Calculated properties

Calculations on Be impurity in MoP in P-6m2, no. 187 (rich limits from the elemental reference phases or the onset of spontaneous vacancy formation, neglecting secondary compound phases) with optB86b-vdW on r2SCAN geometries (remark: not checked against measurements) yield a Mo-rich equilibrium activation enthalpy of interstitial diffusion, with its most stable site as the zero of energy of 2.99 eV and a P-rich equilibrium activation enthalpy of interstitial diffusion, with its most stable site as the zero of energy of 1.90 eV. Calculations on Ag impurity in Hf in P63/mmc, no. 194 with optB86b-vdW on r2SCAN geometries (remark: the same calculation in r2SCAN missed its lab check; this route is in doubt) yield an equilibrium activation energy for diffusion by the interstitial mechanism, relative to its most stable site of 3.34 eV. With optB86b-vdW on r2SCAN geometries, we obtain for dissolved Na in Nb4N3 in I4/mmm (rich limits set by the pure elements or spontaneous vacancies, ignoring other compounds) (remark: not checked against measurements) a Nb-rich equilibrium activation enthalpy of interstitial diffusion, with its most stable site as the zero of energy of 8.34 eV and a N-rich equilibrium activation enthalpy of interstitial diffusion, with its most stable site as the zero of energy of 10.36 eV. Calculations on dissolved Mg in W2C in P-31m (rich limits set by the pure elements or spontaneous vacancies, ignoring other compounds) with r2SCAN (remark: not checked against measurements) yield a W-rich equilibrium activation enthalpy of interstitial diffusion, with its most stable site as the zero of energy of 6.88 eV and a C-rich equilibrium activation enthalpy of interstitial diffusion, with its most stable site as the zero of energy of 6.92 eV. Calculations on Mg impurity in Ta2C in P-3m1, no. 164 (rich limits from the elemental reference phases or the onset of spontaneous vacancy formation, neglecting secondary compound phases) with RPBE on r2SCAN geometries (remark: not checked against measurements) yield a Ta-rich equilibrium activation enthalpy of interstitial diffusion, with its most stable site as the zero of energy of 7.81 eV and a C-rich equilibrium activation enthalpy of interstitial diffusion, with its most stable site as the zero of energy of 8.80 eV. Calculations on Cr impurity in ZrSi2 in Cmcm, no. 63 (rich limits from the elemental reference phases or the onset of spontaneous vacancy formation, neglecting secondary compound phases) with optB86b-vdW on r2SCAN geometries (remark: not checked against measurements) yield a Zr-rich equilibrium activation enthalpy of interstitial diffusion, with its most stable site as the zero of energy of 3.65 eV and a Si-rich equilibrium activation enthalpy of interstitial diffusion, with its most stable site as the zero of energy of 3.65 eV. Calculations on dissolved Ir in MoSi2 in I4/mmm (rich limits set by the pure elements or spontaneous vacancies, ignoring other compounds) with r2SCAN (remark: not checked against measurements; may not be converged with the cell's size; this route is in doubt) yield a Mo-rich equilibrium activation enthalpy of interstitial diffusion, with its most stable site as the zero of energy of 6.42 eV and a Si-rich equilibrium activation enthalpy of interstitial diffusion, with its most stable site as the zero of energy of 7.83 eV. With optB86b-vdW on r2SCAN geometries, we obtain for Rh impurity in WC in P-6m2, no. 187 (rich limits from the elemental reference phases or the onset of spontaneous vacancy formation, neglecting secondary compound phases) (remark: not checked against measurements) a W-rich equilibrium activation enthalpy of interstitial diffusion, with its most stable site as the zero of energy of 9.41 eV and a C-rich equilibrium activation enthalpy of interstitial diffusion, with its most stable site as the zero of energy of 9.90 eV. With RPBE on r2SCAN geometries, we obtain for dissolved Ga in NbN in P-6m2 (rich limits set by the pure elements or spontaneous vacancies, ignoring other compounds) (remark: not checked against measurements) a Nb-rich equilibrium activation enthalpy of interstitial diffusion, with its most stable site as the zero of energy of 7.53 eV and a N-rich equilibrium activation enthalpy of interstitial diffusion, with its most stable site as the zero of energy of 9.44 eV. Calculations on Cd impurity in NiSi in Pnma, no. 62 (rich limits from the elemental reference phases or the onset of spontaneous vacancy formation, neglecting secondary compound phases) with PBEsol on r2SCAN geometries (remark: not checked against measurements) yield a Ni-rich equilibrium activation enthalpy of interstitial diffusion, with its most stable site as the zero of energy of 5.12 eV and a Si-rich equilibrium activation enthalpy of interstitial diffusion, with its most stable site as the zero of energy of 3.94 eV. Calculations on Co impurity in IrSi in Pnma, no. 62 (rich limits from the elemental reference phases or the onset of spontaneous vacancy formation, neglecting secondary compound phases) with PBEsol on r2SCAN geometries (remark: not checked against measurements) yield an Ir-rich equilibrium activation enthalpy of interstitial diffusion, with its most stable site as the zero of energy of 2.80 eV and a Si-rich equilibrium activation enthalpy of interstitial diffusion, with its most stable site as the zero of energy of 4.25 eV. With PBEsol on r2SCAN geometries, we obtain for Cr impurity in TaSi2 in P6222, no. 180 (rich limits from the elemental reference phases or the onset of spontaneous vacancy formation, neglecting secondary compound phases) (remark: not checked against measurements; this route is in doubt) a Ta-rich equilibrium activation enthalpy of interstitial diffusion, with its most stable site as the zero of energy of 3.78 eV and a Si-rich equilibrium activation enthalpy of interstitial diffusion, with its most stable site as the zero of energy of 5.53 eV.